{"formula": "wurtzite GaN", "sg": "P63mc", "case": "Ti on Ga's site, charge 0, spin 1/2, about Cs symmetry, nucleus: Ti with 4 N at 1.99 to 2.04 Å, part of the defect and with the most spin", "xc": "r2SCAN on HSE06 geometries", "net unpaired spin inside the atomic Voronoi polyhedron [electrons]": 0.851}
{"formula": "amorphous multicomponent oxide with In, Ga and Zn cations in a mole ratio of 1:1:4", "case": "84 O atoms, non-defective cell, melt-quench realization 3", "xc": "HSE06 on r2SCAN geometries", "remark": "such values missed their lab check; a learned potential made the glass", "avg. ¹⁷O QCC magnitude (C_Q, all sites) [MHz]": 3.22, "average absolute nuclear quadrupole coupling constant (C_Q) of ¹⁷O for the 21 sites with 3-fold metal coordination [MHz]": 4.84, "average absolute nuclear quadrupole coupling constant (C_Q) of ¹⁷O for the 63 sites with 4-fold metal coordination [MHz]": 2.67}
{"formula": "bare amorphous HfO2", "case": "butanethiol adsorbed, 1.19 nm² cell", "xc": "rev-vdW-DF2//r2SCAN+rVV10", "remark": "this method missed its lab check on desorption; one patch of a glass that a learned potential made", "E_ads of the molecule (negative = bound) [eV]": -1.48}
{"formula": "reaction Ru(EtCp)2* → Ru(EtCp)* + (EtCp)* on Ru(0001) precovered with 5.0 O per nm²", "case": "surface cell area 1.59 nm²", "xc": "r2SCAN+rVV10//rev-vdW-DF2", "remark": "the same calculation in rev-vdW-DF2 missed its lab check on clean surfaces' barriers; a lower path, on which other bonds change too, may exist; the path may rise further; only an estimate, as no saddle converged", "activation barrier relative to the adsorbed reactant [eV]": 1.80}
{"formula": "amorphous InGaZnO4", "case": "O atom (bonded to 1 In and 2 Ga; 3.43 Å from the defect) at an O vacancy (charge 0; the missing O was bonded to 1 In and 2 Zn; nearest metals Zn at 1.9 Å, In at 1.9 Å, Zn at 2.3 Å, Ga at 2.8 Å and Ga at 3.0 Å)", "xc": "LAK on r2SCAN geometries", "remark": "such values missed their lab check; a learned potential made the glass", "¹⁷O quadrupolar coupling constant C_Q [MHz]": 5.10}
{"formula": "2H-WS2 (P63/mmc) with Br on 1.56% of the S sites (5.7×10²⁰ cm⁻³)", "case": "bulk layered crystal, periodic array of neutral dopants, at the undoped r2SCAN+rVV10 lattice, no spin-orbit coupling", "xc": "r2SCAN on r2SCAN+rVV10 geometries", "remark": "the same calculation in HSE06 missed its lab check; the sampled k-points may miss some valleys", "electron optical mass in the jellium-doped pure host at equal carrier density [m_e]": 0.602, "unscreened plasma energy ħω_p of the undoped host at the same electron density in jellium [eV]": 1.15}
{"formula": "nickel monoaluminide (NiAl)", "sg": "Pm-3m", "case": "chlorine trapped by the nickel vacancy, Cl with 8 Al and 6 Ni neighbors", "xc": "r2SCAN meta-GGA", "Bader charge on Cl [e]": -1.20, "Bader atomic volume of chlorine [Å^3]": 17.7}
{"formula": "YF3(010) surface", "case": "reaction Y(PMe3)* + 3 F* → Y vacancy + YF3(PMe3)(g) at a top Y atom (originally bonded to 8 F), 1.66 nm² surface cell", "xc": "rev-vdW-DF2//r2SCAN+rVV10", "remark": "not checked against measurements", "desorption energy of the volatile etch product [eV]": 5.35}
{"formula": "polar orthorhombic (Pca21) ZrO2 with Sn on 6.25% of the cation sites", "case": "stress-free, one quasi-random Zr30Sn2O64 cell, uniform polarization reversal with oxygen crossing the cation planes, through Pbcm", "xc": "r2SCAN+rVV10", "V/N_cation at the transition state [Å^3]": 33.01, "calculated bandgap energy (at the transition state) [eV]": 4.36}
{"formula": "H loss from cyclo[CH2CH2CH2CH2CH2CH2]* to the surface, giving cyclo[CH2CH2CH2CH2CH2CH]* + H*, on W(110)", "xc": "optB88-vdW//rev-vdW-DF2", "remark": "the same calculation in rev-vdW-DF2 missed its lab check", "activation barrier relative to the adsorbed reactant [eV]": 0.76, "transition-state level on the energy profile, with the gas-phase reactant as zero [eV]": 0.05}
{"formula": "dissociation of adsorbed AlH2(Me-amd) into adsorbed AlH2 and adsorbed Me-amd on Cu(111)", "case": "Me-amd: N,N'-dimethylacetamidinate", "xc": "harmonic transition-state theory on RPBE//rev-vdW-DF2", "remark": "DFT didn't follow the whole path; a reactant or product has no intact minimum", "log10 of the backward rate constant in site⁻¹ s⁻¹ at 300 °C and unit coverages": 10.4}
{"formula": "NiAs-type platinum monobismuthide", "xc": "r2SCAN meta-GGA", "remark": "not checked against measurements", "specific Sharvin conductance, (0001) plane [×10¹⁵ S/m²]": 0.693, "specific Sharvin conductance, (10-10) plane [×10¹⁵ S/m²]": 0.801, "specific Sharvin conductance, (11-20) plane [×10¹⁵ S/m²]": 0.815, "specific Sharvin conductance, (10-11) plane [×10¹⁵ S/m²]": 0.762, "⟨G/A⟩ in the ballistic limit, averaged over all plane normals [×10¹⁵ S/m²]": 0.757}